## β-Si₃N₄(0001) surface terminated with 6.0 NH₂ and 6.0 NH per nm², band of the antisymmetric Si-N stretch of NH bonded to two Si (2 modes per cell) at the reacting site before the step N-H* + MoF6 → N-MoF5* + HF, supercell cross-section 1.5 nm²
r²SCAN+rVV10 results
remark: other bonds also changed, which the equation doesn't show
mean length of the stretching bonds: 1.709 Å
Cartesian force constant between the bond's two atoms (along the bond): 20.4 eV/Å²

## zinc-blende InP (F-43m), Bi on In's site, net spin 0 μB at charge +2 and 1 μB at charge +1
DD-r²SCAN results
transition level above valence band (+2/+1): 0.25 eV
transition level below conduction band (+2/+1): 1.23 eV

## near-interface O interstitial in the m-HfO₂(001)/a-SiO₂ stack, 2.1 Å into the monoclinic HfO2 from interface 1, bonded to 1 O at charge +2, bonded to 1 Hf + 2 Si at charge -2
TASK results
remark: one site in one model; includes a wider rearrangement of the stack; the defect moves or rebonds away from this site; not converged with the cell's size; the same calculation in HSE06 missed its lab check
transition level above valence band of monoclinic HfO2 (0/-2): 2.02 eV

## reaction CoCp2* → Co(cyclo[CCHCHCHCH])(Cp)* + H* on Co/Si-terminated CoSi(100) precovered with 10.2 H per nm², cell cross-section 1.56 nm^2
rev-vdW-DF2 results
remark: this method missed its lab check on clean surfaces' barriers; includes a transfer of charge that depends on the cell, and is probably overstated
activation barrier from the adsorbed reactant: 0.44 eV

## reaction Cu(hfac)2(g) + 3 AlH3(N(CH3)3)(g) → CuAl(s) + 2 AlH2(hfac)(g) + 3 N(CH3)3(g) + 5/2 H2(g), hfac: hexafluoroacetylacetonate
rev-vdW-DF2 results
remark: this method missed its lab check, putting depositions too far uphill
electronic reaction energy: -3.36 eV
reaction free energy with each gas at 1 bar (200 °C): -5.77 eV
reaction free energy with each gas at 1 bar (300 °C): -6.23 eV
reaction free energy with each gas at 1 bar (400 °C): -6.69 eV

## a-In–Ga–Zn–O with cation ratio In:Ga:Zn = 2:3:1, O atom (bonded to 2 In and 2 Ga; 2.87 Å from the defect) at interstitial H (charge -1; as a hydroxyl; nearest metals Zn at 2.2 Å, In at 2.4 Å, In at 2.6 Å, In at 2.8 Å and Ga at 3.3 Å)
r²SCAN results
remark: such values missed their lab check; a learned potential made the glass; metals trap two of the electrons, and in HSE06 such forms are almost never as stable as charge +1
quadrupole coupling C_Q of ¹⁷O: 2.46 MHz
field-gradient asymmetry η: 0.40

## GaAs, Fe in an interstitial position, μ_tot(q = +2) = 4 μB, μ_tot(q = +1) = 3 μB, q = +1 in a metastable atomic configuration
HSE results
transition level above valence band (+2/+1): 0.35 eV
transition level below conduction band (+2/+1): 1.01 eV

## reaction Ni(CH2CHCH2)(Cp)* → Ni(Cp)* + CH2CHCH2* on Ni-terminated δ-Ni2Si(100) (axes b < a < c) precovered with 5.7 CH3 per nm², cell cross-section 1.05 nm^2
rev-vdW-DF2 results
remark: this method missed its lab check on clean surfaces' barriers; the layer rearranges into a higher form than its reference, and a lower one may exist; it binds differently on the clean surface; the clean surface's value is doubtful
energy of the transition state less that on the clean surface, both relative to the gas: 3.74 eV

## a-In–Ga–Zn–O with cation ratio In:Ga:Zn = 4:1:1, O atom (bonded to 3 In and 1 Zn; 3.20 Å from the defect) at interstitial H (charge -1; as H on metal; nearest metals Zn at 1.7 Å, In at 1.9 Å, In at 3.1 Å, Zn at 3.2 Å and In at 3.2 Å)
r²SCAN results
remark: such values missed their lab check; a learned potential made the glass; usually not the lowest form at this charge
quadrupole coupling C_Q of ¹⁷O: 2.30 MHz
field-gradient asymmetry η: 0.75

## gaseous AsOCl3, name: trichlorooxoarsenic
G0W0@ωB97X-D3(BJ)//ωB97X-D3(BJ) results
remark: not checked against measurements
binding energy of occupied level 8 (counted from the highest, with levels of like energy grouped): 20.1 eV
binding energy of occupied level 9 (counted from the highest, with levels of like energy grouped): 26.4 eV
binding energy of occupied level 10 (counted from the highest, with levels of like energy grouped): 27.6 eV
binding energy of occupied level 11 (counted from the highest, with levels of like energy grouped): 30.4 eV

## GaP, vacancy–H defect pair (V_Ga–Hᵢ), charge -2, C3v symmetry, local vibrational mode: the highest of 3, mainly a stretch of P-H
PBEsol at r²SCAN's lattice results
harmonic wavenumber (64-site cell, one k-point): 2175 cm-1

## bare monoclinic HfO2(-111), F atom (bonded to 3 Hf of the surface) of reacted ClF3 (split into ClF (on O) and 2 × F (on Hf)), coverage 0.76 per nm²
PBEsol ΔSCF on r²SCAN+rVV10 geometries results
remark: not checked against measurements; other products may be lower
core-level F 1s binding-energy shift (relative to F bonded to Cl in gaseous ClF3, a mean over 3 such atoms): -2.48 eV

## Co(0001) (clean surface), Cl atom (bonded to 3 Co of the surface) of adsorbed atomic Cl, surface coverage 1.19 nm⁻²
PBEsol ΔSCF on r²SCAN+rVV10 geometries results
core-level Cl 2p3/2 binding energy (from the Fermi level, calibrated to one measured line): 198.76 eV

## the aqueous cleavage of the Hf-O bond of Hf(OH)3-OTi(OH)3 (a cluster model of doped or mixed HfO2) by acid hydrolysis with H3O⁺, 3 further explicit waters, etchant at 1 mol/L, hydrolysis
LC-ωPBE-D3(BJ)/SMD//B3LYP-D4 results
remark: this method missed its lab check; the metal has fewer neighbors than in many solids, so may react far more easily than its film; the metal may hold too few waters; ωB97M-V's barriers on metals are below measured ones; forms with a further bridge, which can be much lower, were left out
Gibbs energy barrier at 25 °C (largest rise from the reactants or any minimum reached first): 68.8 kJ/mol
log10 of the Eyring rate per bond in s⁻¹ (25 °C, 1 mol/L of etchant): 0.7

## the reaction Si3H8* → SiH3SiH2* + SiH3* on Si-terminated NbSi2(10-12) precovered with 7.8 CH3 per nm², 1.53 nm² cell
harmonic transition-state theory on rev-vdW-DF2 results
remark: this method missed its lab check on clean surfaces' barriers; the saddle has no imaginary mode on a rigid slab; the surface itself rearranges; the layer rearranges into a higher form than its reference, and a lower one may exist; may include a further rebuilding of the surface; further bonds break past the saddle
log10 of the reaction probability per collision from the gas (300 °C, if the layer doesn't block it): -12.6

## hydroxylated β-Ga₂O₃(010) surface (5.8 terminal OH nm⁻², 5.8 bridging OH nm⁻²), reaction O-H* + O-Sn(NMe2)3* → (O)2Sn(NMe2)2* + HNMe2 (later ligand exchange; following O-H* + Sn(NMe2)4 → O-Sn(NMe2)3* + HNMe2; the grafted Sn is bonded to one O and one OH of the surface), periodic surface cell, 1.37 nm²
rev-vdW-DF2//r²SCAN+rVV10 results
remark: r2SCAN+rVV10 missed its lab check on barriers; a higher saddle may lie on the way; the path ends above the lowest product, and the step's own rise may be far lower
overall barrier (largest rise from any state to a later one, desorption included): 1.42 eV